W(110) + (2×1)-O(3-fold hollow) at θ = 1/2, tetrakis(dimethylamido)hafnium adsorbed on a full inhibitor layer of (dimethylamino)trimethylsilane (bound by SiMe3(NMe2) → SiC3H9* + C2H6N*; 1.2 per nm²), less one molecule per cell,, 1.70 nm² cell | transition-state theory on rev-vdW-DF2//r²SCAN+rVV10 (remark: not checked against measurements; with estimated vibrations) | Arrhenius activation energy of molecular desorption (250 °C) 2.20 eV | log10 of the rate constant of molecular desorption in s⁻¹ (150 °C) -2.1 | log10 of the rate constant of molecular desorption in s⁻¹ (250 °C) 2.9 | log10 of the rate constant of molecular desorption in s⁻¹ (350 °C) 6.3